First-principles data

Compound; Space group; System; Method; Remark; Result; lab value
orthorhombic Al2PAs; Pmc21; -; LDA; -; theoretical Eg 1.57 eV; -
CsHS; P21/m; -; r2SCAN; -; "min. optical phonon freq. at Γ (imag. as negative) 21.83 cm-1; average ε∞ 2.688; directionally averaged long-wavelength refractive index 1.640"; -
tetragonal Au2In2BiSb; P-4m2; -; PET-OMat-S (machine-learned potential); -; E_f -0.12 eV per atom; -
tetragonal GaAsSiO; P4/nmm; lattice parameters set to CrAsSiO values; LDA; doubtful; electronic density of states near the Fermi level (within about 0.2 eV) 0.455 states/eV per atom; -
tetragonal Zn2GeTe4; I-4; -; HSEsol; -; conduction-band effective mass 0.35 mₑ; -
tetragonal Ti2Ru3; I4/mmm; -; PBEsol; -; "electronic density of states near the Fermi level (within about 0.2 eV) 0.791 states/eV per atom; polycrystalline shear modulus in the Voigt-Reuss-Hill approximation 108.4 GPa; Young's modulus E in the Hill approximation 283.3 GPa; elastic stiffness c11 419.6 GPa; elastic stiffness c12 156.4 GPa; elastic stiffness c13 160.5 GPa"; -
tetragonal Ag2CdSiSe4; I-42m; -; LDA; -; theoretical direct band gap 0.264 eV; -
chalcopyrite ZnSiP2; I-42d; -; PET-MAD-S 1.6 (machine-learned potential); -; E_f -0.41 eV per atom; formation enthalpy = -123.9 kJ/mol
cubic Os3Al; Fm-3m; -; r2SCAN; -; "volumetric mass density 17.62 g/cm3; avg. NN distance rNN 2.635 Å; lattice parameter a 6.085 Å; mean distance d_avg of the 8 nearest atoms from the Os site 2.635 Å"; -
YGaCO; R-3m; -; HSE12; -; theoretical Eg 1.83 eV; -
monoclinic LiSn2I5; C2; +2% [100] uniaxial strain, lateral dimensions fixed; HSE06; -; theoretical direct band gap 1.975 eV; -
monoclinic Ca2La2CuAgP4; Cm; -; PBEsol; -; "polycrystalline shear modulus in the Voigt-Reuss-Hill approximation 27.01 GPa; Young's modulus E in the Hill approximation 70.73 GPa; Voigt-Reuss-Hill Poisson ratio ν_VRH 0.309; longitudinal sound velocity vl (polycrystalline) 4.609 km/s; polycrystalline transverse sound velocity 2.422 km/s"; -
tetragonal YAlO2S; P4mm; -; DSH; -; theoretical Eg 5.43 eV; -
monoclinic Cd3N2 (cadmium nitride); C2/m; lattice parameters set to Ca3N2 values; PET-MAD-S 1.6 (machine-learned potential); without LO-TO splitting; highest phonon wavenumber at q = 0 (without LO–TO splitting) 597 cm-1; -
trigonal AlGa2P3Ge3S3; P31m; -; rVV10; -; bulk modulus K 36 GPa; -
tetragonal CsLiWO4 (cesium lithium tungstate); I-4; -; vdW-DF3-opt2; -; average volume per atom 20.2 A^3/atom; -